HSE06 run on wurtzite AlN [P63mc], Hf on Al's site next to Zn on Al's site, in its lowest form at each charge (remark: not checked against measurements) finished: transition level above valence band (+1/0) = 0.40 eV, pressure coefficient of the transition level's height above the valence band (+1/0) = -2 meV/GPa, pressure coefficient of the transition level's depth below the conduction band (+1/0) = 46 meV/GPa